Simulation summary

NbMoN₂ (space group Pmma), neutral niobium vacancy (VNb), cell size N_atoms = 32 / PBEsol / density of states within about 0.4 eV of the Fermi level 0.395 states/eV per atom
PdCu₂ (space group I4/mmm) / optPBE-vdW / density of states within about 0.4 eV of the Fermi level 0.298 states/eV per atom
Ti3IrO (space group I4/mcm) / BLYP / density of states within about 0.4 eV of the Fermi level 0.846 states/eV per atom
tetragonal ZnV₂O₄, cobalt-for-zinc substitution (Co_Zn), sublattice concentration 1/4 / HSEsol (remark: not the ground state; doubtful: the cells may be in different spin or electronic states, so their differences needn't come from the stated change) / density of states within about 0.4 eV of the Fermi level 0.000 states/eV per atom
Sr₃InO (space group Pmma) / r2SCAN / density of states within about 0.4 eV of the Fermi level 0.504 states/eV per atom
Mg₄Rh₂AuCu (space group R3̄m), cadmium-for-magnesium substitution (CdMg) (14-fold site), sublattice concentration 1/16 / PBEsol / density of states within about 0.4 eV of the Fermi level 0.383 states/eV per atom
Nb8Ru3IrCo12 (space group R-3m) / PBEsol / density of states within about 0.4 eV of the Fermi level 1.459 states/eV per atom
β-ZrSi (space group Cmcm), In substituting for Si, 1 in 12 / HISS / density of states within about 0.4 eV of the Fermi level 0.241 states/eV per atom
TiW₇ (space group P4/mmm), neutral tungsten vacancy (VW) (site 4 of 4), cell size N_atoms = 32 / HSE06 / density of states within about 0.4 eV of the Fermi level 0.445 states/eV per atom
La₄BiAs₂ (space group P2₁/m), neutral native arsenic interstitial (Asᵢ), cell size N_atoms = 28 / PBEsol / density of states within about 0.4 eV of the Fermi level 0.717 states/eV per atom
Lu2Ir2O7 (space group Fd-3m), S substituting for O (next to 4 Lu), 1 in 28 / HSE06 (remark: doubtful: the cells may be in different spin or electronic states, so their differences needn't come from the stated change) / density of states within about 0.4 eV of the Fermi level 0.155 states/eV per atom
Ba₆Au₃Cu₉ZnAs₁₁ (space group C222) / r2SCAN / density of states within about 0.4 eV of the Fermi level 0.337 states/eV per atom
Ga₅As₂Sb₃ (space group Cm), neutral arsenic-on-antimony antisite (AsSb) (site 1 of 3), cell size N_atoms = 30 / r2SCAN / density of states within about 0.4 eV of the Fermi level 0.030 states/eV per atom
3R-tantalum diselenide, indium-for-tantalum substitution (InTa), 25% In doping / rVV10 / density of states within about 0.4 eV of the Fermi level 0.305 states/eV per atom
Ta₅B₂Si (space group Fmmm), tin-for-silicon substitution (SnSi), sublattice concentration 1/4 / r2SCAN+D3(BJ)-ATM+SOC / density of states within about 0.4 eV of the Fermi level 0.314 states/eV per atom
TaTi₄C₅ (space group I4/m) / PBEsol / density of states within about 0.4 eV of the Fermi level 0.221 states/eV per atom
TaPt₂Se₆ (space group P3̄m1), vanadium-for-tantalum substitution, sublattice concentration 1/4 / LDA / density of states within about 0.4 eV of the Fermi level 0.291 states/eV per atom / spin polarisation near the Fermi level 14.75 % / net spin moment of the cell 2.241 μB / largest spin moment on one atom 1.691 μB
Ta₂MoN₃ (space group P6̄m2), neutral molybdenum-on-tantalum antisite (MoTa), cell size N_atoms = 24 / LDA / density of states within about 0.4 eV of the Fermi level 0.366 states/eV per atom
Nb₃Au (space group Pm3̄n), tungsten-for-niobium substitution (WNb), sublattice concentration 1/24 / r2SCAN / density of states within about 0.4 eV of the Fermi level 1.135 states/eV per atom
La₂Rh₄Ga₃Al (space group P4̄m2), neutral rhodium vacancy (VRh) (site 3 of 3), cell size N_atoms = 30 / AM05 / density of states within about 0.4 eV of the Fermi level 0.582 states/eV per atom
φ-AgIn₂ (space group I4/mcm), tungsten-for-silver substitution (WAg), sublattice concentration 1/8 / HSE06 / density of states within about 0.4 eV of the Fermi level 0.433 states/eV per atom
BaIrP (space group P2₁3), carbon-for-phosphorus substitution (CP), sublattice concentration 1/16 / BEEF-vdW / density of states within about 0.4 eV of the Fermi level 0.358 states/eV per atom
HfCuGaAl (space group Pmmm) / HSE06 / density of states within about 0.4 eV of the Fermi level 0.262 states/eV per atom
Hf2MnCo3 (space group R-3m) / HISS / density of states within about 0.4 eV of the Fermi level 0.374 states/eV per atom / spin polarisation near the Fermi level 2.14 % / largest spin moment on one atom 3.524 μB